MgPd2Ga (space group P63/mmc), Sn substituting for Ga, 1 in 8 by HSE06 => density of states N(E) averaged over approximately E_F ± 0.4 eV 0.316 states/eV per atom
Ni4InSn6 (space group I-42m) by LDA => density of states N(E) averaged over approximately E_F ± 0.4 eV 0.535 states/eV per atom
WFeCo2 (space group P4/mmm), Ti-for-W substitution, 1 out of 8 by PBEsol => density of states N(E) averaged over approximately E_F ± 0.4 eV 1.049 states/eV per atom
Pd5Cu7 (space group C2/m), Pt-for-Pd substitution (next to 10 Cu and 2 Pd), 6.67% Pt-doped by r²SCAN => density of states N(E) averaged over approximately E_F ± 0.4 eV 0.480 states/eV per atom